Calculated properties

We ran DFT (PBE) on CoNi₃Al₄ (Im3̄m) (remark: doubtful: it includes the strain energy of another functional's geometry) and found that its energy of mixing from NiAl and CoAl in the Pm-3m structure is 11.31 meV/atom.